According to SOGGA, Sc2Nb2O7 (scandium niobium oxide) (space group C2/m, #12) has an E_form of -2.94 eV per atom.
According to PET-OMat-S (machine-learned potential), ZrTaAs2 (space group P-6m2) has an E_form of -0.67 eV per atom.
At the DFT (PBEsol) level, H4In3Te4Tl (space group P1, #1) (remark: doubtful: it includes the strain energy of another functional's geometry) shows an E_form of -0.12 eV per atom.
According to RPA@PBEsol, CoCrN2 (space group P63mc) (remark: doubtful: it includes the strain energy of another functional's geometry) has an E_form of 0.01 eV per atom.
According to PET-MAD-S 1.6 (machine-learned potential), intermetallic CuAuSn (space group R-3m, #166) has an E_form of 0.02 eV per atom.
According to r2SCAN meta-GGA, ordered Cd0.25Hg0.375Zn0.375Te (space group P3m1, #156) has an E_form of -0.40 eV per atom.
According to r2SCAN meta-GGA, In2Al2As3Sb (space group Cm) has an E_form of -0.43 eV per atom.
According to DFT-LDA, AlBr2Cl (space group P1, #1) (remark: doubtful: it includes the strain energy of another functional's geometry) has an E_form of -1.60 eV per atom.
At the HSE06 hybrid DFT level, Ca2PdRh (space group Fm-3m) shows an E_form of -0.56 eV per atom.
According to DFT (PBEsol), ordered CdS0.2Te0.4Se0.4 (space group P1, #1) has an E_form of -0.50 eV per atom.
According to DFT (PBEsol), Ag2ZnGa2 (space group P-3m1) has an E_form of 0.00 eV per atom.
At the DFT-LDA level, KTl2TaO4 (potassium thallium tantalum oxide) (space group Cm, #8) (remark: doubtful: it includes the strain energy of another functional's geometry) shows an E_form of -2.01 eV per atom.